* Ca6RhCu3Zn2As6 in P-62m, (10-11) surface: DFT-r2SCAN surface energy σ 0.92 J/m2
* MgSc2Se4 in Pmma, No. 51: DFT-r2SCAN volume 24.0 A^3/atom
* BiCu2SbS4 in Pmn21, No. 31: r²SCAN+D4 modulus of rigidity (G) 29 GPa, E 74 GPa
* (103)-oriented NaMgZnAlTe4 surface in I-4, No. 82: DFT-r2SCAN surface energy σ 0.36 J/m2
* Ca8Ni15SiO24(O2)8 in Pm, No. 6: r²SCAN+U theoretical density 3.78 g/cm3, decomposition energy (negative if stable) 141 meV atom⁻¹
* Sr2Nb2O5N in P4/nbm: DFT-r2SCAN theoretical density 5.79 g/cm3, decomposition energy (negative if stable) 5 meV atom⁻¹, atomisation energy per atom 6.39 eV per atom, density of states at the Fermi energy 0.21 per eV per atom
* ScPSe in Pnma, No. 62: DFT-PBEsol modulus of rigidity (G) 62 GPa, E 151 GPa
* CsLaRu4As4 in P4/mmm, No. 123: DFT-PBEsol modulus of rigidity (G) 41 GPa, E 103 GPa
* (100)-oriented Hf3Pd4As4 surface in Pm, No. 6: DFT-r2SCAN adsorption energy of intact H2S (r²SCAN) -1.16 eV
* HfPtGa in F-43m, No. 216: DFT-r2SCAN maximum magnetic moment on an individual atom 0.19 Bohr magnetons, saturation magnetization 0.14 T, unsigned degree of spin polarisation at EF 56 %
* Ag2GeTeS2 in Imm2: r²SCAN+rVV10 magnetic moment 0.00 Bohr magnetons per atom
* ZnC2O4·2H2O in C2/c, No. 15: r²SCAN+rVV10 formation energy -1.24 eV per atom
* Rb2Ba4Mn5TeO18 in R-3m, No. 166: r²SCAN+U modulus of rigidity (G) 60 GPa, E 151 GPa
* Y2Pd3H9 in P6/mmm, No. 191: DFT-r2SCAN magnetic moment 0.00 Bohr magnetons per atom
* (107)-oriented Mn2FeAl4Si2 surface in I4/mmm, No. 139, spin-restricted: DFT-r2SCAN surface energy σ 2.38 J/m2
* ZnBeSi2N4 in Pmc21, No. 26: DFT-HSE06 assured m*_DOS,e (HSE06) 0.47 m₀, minimum vertical separation between the two lowest conduction bands near the CBM (HSE06, up to 5 eV) 1.34 eV